With r²SCAN, we obtain for a (0001)-oriented surface of Ag<sub>5</sub>Pt [#189] a r2SCAN energy change on adsorption of H<sub>2</sub>S without dissociation of -0.55 eV.
With r²SCAN, we obtain for LaSe<sub>8</sub>Zr<sub>4</sub> [#166] an elastic shear modulus of 31 GPa and an E-modulus of 77 GPa.
With r²SCAN, we obtain for MnNi<sub>6</sub>Zn [#225] a net magnetization of 0.81 μB per atom.
Calculations on Ca<sub>5</sub>O<sub>15</sub>Ta<sub>4</sub> [#165] with HSE06 yield a volume per atom of 12.6 Å3/atom.
With r²SCAN, we obtain for PtScSn [#190] a bulk modulus B<sub>0</sub> of 130 GPa.
Calculations on a (110)-oriented surface of Al<sub>2</sub>SeTe<sub>2</sub> [#44] with the study of adsorption in HSE06+D4 (starting from r2SCAN+rVV10's structures) yield an energy of adsorption of CO from the D4-corrected HSE06 hybrid functional of -0.74 eV.
With HSE06, as a correction to r2SCAN+rVV10, we obtain for a (011)-oriented surface of AlCuSTe [#24] (against: CdTe) (remark: from the mean of two faces 0.6 eV apart) a HSE06 depth of the valence band maximum below the vacuum level of 5.78 eV and a depth of the HSE06 conduction band minimum below the vacuum level of 4.01 eV.
Calculations on BrH<sub>2</sub>Nd [#166] with an optimally tuned hybrid (remark: 4f levels left out) yield a calculated electronic band gap of 3.08 eV.
Calculations on Co<sub>5</sub>Si<sub>3</sub>Zr [#176] with r²SCAN yield a crystallographic density D<sub>x</sub> of 7.22 g/cm³, an energy above the convex hull of competing phases of 9 meV per atom, an energy of cohesion of 5.33 eV per atom and a Fermi-level density of states of 0.47 per eV per atom.
Calculations on Mg4VO5 [C2/m] with r2SCAN+U+rVV10 yield a crystallographic density D<sub>x</sub> of 4.03 g/cm³ and an energy above the convex hull of competing phases of 3 meV per atom.
Calculations on CrGe<sub>8</sub>Sn<sub>3</sub>Te<sub>12</sub> [#8] with r2SCAN+rVV10 yield a net magnetization of 0.17 μB per atom.
Calculations on F<sub>13</sub>Hf<sub>2</sub>Na<sub>5</sub> [#12] with r²SCAN yield an E<sub>f</sub> of -3.61 eV per atom.